Calculated properties

## fluorite CaF₂, calcium vacancy defect
HSE06 results
remark: the host may rearrange around v_Ca(+1); a lower state of v_Ca(+1) may be missing; the host may rearrange around v_Ca(0)
E(1+/0) - E_VBM: 1.12 eV
E_CBM - E(1+/0): 8.33 eV

## orthorhombic MgGeN₂, native germanium interstitial
r2SCAN with HSE06 band edges results
E(0/1-) - E_VBM: 3.17 eV
E_CBM - E(0/1-): 0.97 eV

## Sb₂TeSe₂ (space group R3m), antimony vacancy defect, 3a (0, 0, 0.21)
r2SCAN+rVV10 with HSE06 band edges results
E(0/1-) - E_VBM: 0.00 eV
E_CBM - E(0/1-): 0.64 eV
E(1-/2-) - E_VBM: 0.01 eV
E_CBM - E(1-/2-): 0.64 eV
E(2-/3-) - E_VBM: 0.01 eV
E_CBM - E(2-/3-): 0.63 eV

## YBO₂Se (space group Cmc2₁), substitutional nitrogen on the oxygen site, 4a (0, 0.03, 0.08)
r2SCAN with HSE06 band edges results
E(0/1-) - E_VBM: 0.12 eV
E_CBM - E(0/1-): 3.16 eV

## Zn₂TiO₄ (space group P4₃22), substitutional fluorine on the oxygen site, 8d: 0.02, 0.26, 0.25
HSE06 results
remark: further charges may be stable
E(1+/0) - E_VBM: 3.59 eV
E_CBM - E(1+/0): 0.57 eV

## Sr₃P₄ (space group Fdd2), substitutional nitrogen on the phosphorus site, Wyck. 16b, frac. coords. 0.09 0.17 0.99
r2SCAN+rVV10 with HSE06 band edges results
E(2+/1+) - E_VBM: 0.07 eV
E_CBM - E(2+/1+): 1.43 eV
E(1+/0) - E_VBM: 0.46 eV
E_CBM - E(1+/0): 1.03 eV

## orthorhombic Bi₂WO₆ (space group Pca2₁), bismuth vacancy defect, 4a (0.02, 0.08, 0)
r2SCAN with HSE06 band edges results
E(2+/1+) - E_VBM: 0.87 eV
E_CBM - E(2+/1+): 2.48 eV
E(1+/3-) - E_VBM: 1.26 eV
E_CBM - E(1+/3-): 2.10 eV

## Ba₃Dy₄O₉ (space group R32), oxygen vacancy defect, 9d: 0.56, 0, 0
r2SCAN with HSE06 band edges results
remark: further charges may be stable; The perfect crystal gains by a distortion that a defect or a carrier set off in another calculation, so it is probably unstable at 0 K, and these numbers are for the undistorted form; 4f levels left out
E(2+/1+) - E_VBM: 3.03 eV
E_CBM - E(2+/1+): 1.68 eV
E(1+/0) - E_VBM: 3.93 eV
E_CBM - E(1+/0): 0.78 eV

## anatase TiO2 (space group I41/amd), N on O's site
r2SCAN results
E(5+/1-) - E_VBM: 1.31 eV

## Ba₅Re₃O₁₅Cl (space group P6₃cm), native chlorine interstitial
HSE06 results
E(1+/0) - E_VBM: 1.59 eV
E_CBM - E(1+/0): 2.51 eV
E(0/1-) - E_VBM: 1.81 eV
E_CBM - E(0/1-): 2.29 eV

## AlN, yttrium–nitrogen complex (Y_Al–Nᵢ)
HSE06 results
E(3+/2+) - E_VBM: 0.21 eV
E_CBM - E(3+/2+): 5.39 eV
E(2+/1+) - E_VBM: 0.66 eV
E_CBM - E(2+/1+): 4.94 eV
E(1+/0) - E_VBM: 1.83 eV
E_CBM - E(1+/0): 3.76 eV

## La₂Si₂O₇ (space group P1), hydrogen interstitial
HSE06 results
E(1+/1-) - E_VBM: 4.35 eV
E_CBM - E(1+/1-): 1.81 eV